Computed values

* unsupported (001) nanosheet comprising 8 cationic layers of orthorhombic Pca21-HfO2, polar axis c, with 2 H2O taken up on each face per 26 Å² cell, faces named by its polarization as cut: LDA on r2SCAN+rVV10 geometries (remark: not checked against measurements; the film left that phase as it relaxed, and what it became depends on the search; sensitive to the arrangement of H) vacuum level step across the film (positive-polarization side minus negative-polarization side) -0.46 eV
* unsupported (001) nanosheet comprising 6 cationic layers of orthorhombic Pca21-ZrO2, polar axis c, with 1 × (F⁻ added on the positive face and H⁺ added on the negative face) per 27 Å² cell: r2SCAN on r2SCAN+rVV10 geometries (remark: not checked against measurements; sensitive to the arrangement of H) vacuum level step across the film (positive-polarization side minus negative-polarization side) -0.23 eV
* unsupported (011) nanosheet comprising 8 cationic layers of orthorhombic Pca21-Hf0.5Zr0.5O2, polar axis c, Hf and Zr in alternate planes, with 5 H2O taken up on each face per 37 Å² cell: PBEsol on r2SCAN+rVV10 geometries (remark: not checked against measurements; some molecules are loosely bound and turn easily; sensitive to the arrangement of H) vacuum level step across the film (positive-polarization side minus negative-polarization side) -2.56 eV